Calculated properties

## MnPd4In3 [P4/mmm]
r²SCAN results
Mn 3d partial density of states at the Fermi level per eV per Mn atom: 0.29
Pd 4d partial density of states at the Fermi level per eV per Pd atom: 0.23
In 5s partial density of states at the Fermi level per eV per In atom: 0.079
In 5p partial density of states at the Fermi level per eV per In atom: 0.39

## VCo3Ni4 [I4/mmm]
r²SCAN results
V 3d partial density of states at the Fermi level per eV per V atom: 0.92
Co 3d partial density of states at the Fermi level per eV per Co atom: 0.78
Ni 3d partial density of states at the Fermi level per eV per Ni atom: 0.41

## Ca2Pt2Al3Sn [Cm]
r²SCAN results
Ca 3d partial density of states at the Fermi level per eV per Ca atom: 0.33
Pt 5d partial density of states at the Fermi level per eV per Pt atom: 0.15
Al 3p partial density of states at the Fermi level per eV per Al atom: 0.35
Sn 5s partial density of states at the Fermi level per eV per Sn atom: 0.038
Sn 5p partial density of states at the Fermi level per eV per Sn atom: 0.33

## CaY2Te3 [Immm]
r2SCAN+rVV10 results
Ca 3d partial density of states at the Fermi level per eV per Ca atom: 0.26
Y 4d partial density of states at the Fermi level per eV per Y atom: 0.96
Te 5s partial density of states at the Fermi level per eV per Te atom: 0.005
Te 5p partial density of states at the Fermi level per eV per Te atom: 0.069

## MgPt2B [P6222]
r²SCAN results
Pt 5d partial density of states at the Fermi level per eV per Pt atom: 0.28
B 2p partial density of states at the Fermi level per eV per B atom: 0.45

## ScNiP [P21/m]
r²SCAN results
Sc 3d partial density of states at the Fermi level per eV per Sc atom: 0.23
Ni 3d partial density of states at the Fermi level per eV per Ni atom: 0.20
P 3p partial density of states at the Fermi level per eV per P atom: 0.071

## LaNiZn [C2/m]
r²SCAN results
La 5d partial density of states at the Fermi level per eV per La atom: 0.82
La 4f partial density of states at the Fermi level per eV per La atom: 0.11
Ni 3d partial density of states at the Fermi level per eV per Ni atom: 0.37
Zn 3d partial density of states at the Fermi level per eV per Zn atom: 0.008

## CaNi5 [P6/mmm]
r²SCAN results
Ca 3d partial density of states at the Fermi level per eV per Ca atom: 0.16
Ni 3d partial density of states at the Fermi level per eV per Ni atom: 0.88

## MoPt2Ge2Si [Pmc21]
r²SCAN results
Mo 4d partial density of states at the Fermi level per eV per Mo atom: 0.49
Pt 5d partial density of states at the Fermi level per eV per Pt atom: 0.13
Ge 4s partial density of states at the Fermi level per eV per Ge atom: 0.021
Ge 4p partial density of states at the Fermi level per eV per Ge atom: 0.098
Si 3p partial density of states at the Fermi level per eV per Si atom: 0.14

## Hf2TiZn6 [P6/mmm]
r²SCAN results
Hf 5d partial density of states at the Fermi level per eV per Hf atom: 1.45
Ti 3d partial density of states at the Fermi level per eV per Ti atom: 1.57
Zn 3d partial density of states at the Fermi level per eV per Zn atom: 0.024

## Gd4CoCd [F-43m]
r²SCAN results
Gd 5d partial density of states at the Fermi level per eV per Gd atom: 0.66
Gd 4f partial density of states at the Fermi level per eV per Gd atom: 0.028
Co 3d partial density of states at the Fermi level per eV per Co atom: 0.36
Cd 4d partial density of states at the Fermi level per eV per Cd atom: 0.009

## V3PdPt4 [Pmmm]
r²SCAN results
V 3d partial density of states at the Fermi level per eV per V atom: 1.03
Pd 4d partial density of states at the Fermi level per eV per Pd atom: 0.49
Pt 5d partial density of states at the Fermi level per eV per Pt atom: 0.35

## Sc2Ga2Te [R-3m]
r²SCAN results
Sc 3d partial density of states at the Fermi level per eV per Sc atom: 0.29
Ga 4s partial density of states at the Fermi level per eV per Ga atom: 0.006
Ga 4p partial density of states at the Fermi level per eV per Ga atom: 0.062
Te 5s partial density of states at the Fermi level per eV per Te atom: 0.00
Te 5p partial density of states at the Fermi level per eV per Te atom: 0.045

## Ag2Au9Zn [P4/mmm]
r²SCAN results
Ag 4d partial density of states at the Fermi level per eV per Ag atom: 0.035
Au 5d partial density of states at the Fermi level per eV per Au atom: 0.097
Zn 3d partial density of states at the Fermi level per eV per Zn atom: 0.004

## MnZnAl2 [I-4m2]
r²SCAN results
Mn 3d partial density of states at the Fermi level per eV per Mn atom: 0.59
Zn 3d partial density of states at the Fermi level per eV per Zn atom: 0.011
Al 3p partial density of states at the Fermi level per eV per Al atom: 0.14

## Rb4Ag3NpBr12 [Im-3m]
r2SCAN+U results
Ag 4d partial density of states at the Fermi level per eV per Ag atom: 0.36
Np 6d partial density of states at the Fermi level per eV per Np atom: 0.016
Np 5f partial density of states at the Fermi level per eV per Np atom: 0.032
Br 4p partial density of states at the Fermi level per eV per Br atom: 0.18

## LaAgZnIn [F-43m]
r²SCAN results
La 5d partial density of states at the Fermi level per eV per La atom: 0.57
La 4f partial density of states at the Fermi level per eV per La atom: 0.17
Ag 4d partial density of states at the Fermi level per eV per Ag atom: 0.034
Zn 3d partial density of states at the Fermi level per eV per Zn atom: 0.007
In 5s partial density of states at the Fermi level per eV per In atom: 0.10
In 5p partial density of states at the Fermi level per eV per In atom: 0.35

## CaRhO3 [P6322]
r²SCAN results
Ca 3d partial density of states at the Fermi level per eV per Ca atom: 0.032
Rh 4d partial density of states at the Fermi level per eV per Rh atom: 0.80
O 2p partial density of states at the Fermi level per eV per O atom: 0.21

## CuAu2Zn [P4/mmm]
r²SCAN results
Cu 3d partial density of states at the Fermi level per eV per Cu atom: 0.10
Au 5d partial density of states at the Fermi level per eV per Au atom: 0.068
Zn 3d partial density of states at the Fermi level per eV per Zn atom: 0.006

## Ce3Ni4Si4 [Immm]
r²SCAN results
Ce 5d partial density of states at the Fermi level per eV per Ce atom: 0.66
Ce 4f partial density of states at the Fermi level per eV per Ce atom: 1.37
Ni 3d partial density of states at the Fermi level per eV per Ni atom: 0.51
Si 3p partial density of states at the Fermi level per eV per Si atom: 0.31

## Ga2Sn [I4/mmm]
r²SCAN results
Ga 4s partial density of states at the Fermi level per eV per Ga atom: 0.099
Ga 4p partial density of states at the Fermi level per eV per Ga atom: 0.26
Sn 5s partial density of states at the Fermi level per eV per Sn atom: 0.082
Sn 5p partial density of states at the Fermi level per eV per Sn atom: 0.35

## FeRh6Ga5 [Cmmm]
r²SCAN results
Fe 3d partial density of states at the Fermi level per eV per Fe atom: 0.88
Rh 4d partial density of states at the Fermi level per eV per Rh atom: 0.34
Ga 4s partial density of states at the Fermi level per eV per Ga atom: 0.010
Ga 4p partial density of states at the Fermi level per eV per Ga atom: 0.11

## HfCu4Be [R3m]
r²SCAN results
Hf 5d partial density of states at the Fermi level per eV per Hf atom: 0.14
Cu 3d partial density of states at the Fermi level per eV per Cu atom: 0.019

## LaMg6Cu6 [Immm]
r²SCAN results
La 5d partial density of states at the Fermi level per eV per La atom: 1.87
La 4f partial density of states at the Fermi level per eV per La atom: 0.092
Cu 3d partial density of states at the Fermi level per eV per Cu atom: 0.10